Calculated properties

r2SCAN gives FeNi8 (space group I4/mmm) a formation energy E_f of the most favorable swap defect between two different elements of 0.39 eV.

HSE06 predicts that wurtz-stannite Cu2HgSiS4 has a formation energy E_f of the most favorable swap defect between two different elements of 0.37 eV.

r2SCAN predicts that β-zinc molybdenum oxide has a formation energy E_f of the most favorable swap defect between two different elements of 3.27 eV.

r2SCAN gives FeWN2 (space group P63/mmc) a formation energy E_f of the most favorable swap defect between two different elements of 2.55 eV.

r²SCAN+rVV10 gives La3PtI3 (space group I4132) a formation energy E_f of the most favorable swap defect between two different elements of 3.81 eV.

r2SCAN gives GdTiSbO6 (space group P312) a formation energy E_f of the most favorable swap defect between two different elements of -0.25 eV.

r2SCAN gives Fe5Al8 (space group I-43m) a formation energy E_f of the most favorable swap defect between two different elements of 0.39 eV.

r2SCAN gives Cu2InAlS4 (space group I-4) a formation energy E_f of the most favorable swap defect between two different elements of 0.09 eV.

r2SCAN gives Ca4Sb2Te (space group I-42d) a formation energy E_f of the most favorable swap defect between two different elements of 0.10 eV.

r²SCAN+rVV10 predicts that Ag2Ga2Te3Se (space group C2) has a formation energy E_f of the most favorable swap defect between two different elements of 1.12 eV.

r2SCAN predicts that ZrTaNi6 (space group P-6m2) has a formation energy E_f of the most favorable swap defect between two different elements of -0.06 eV.

r2SCAN gives Cu2GeTeS2 (space group Imm2) a formation energy E_f of the most favorable swap defect between two different elements of 1.04 eV.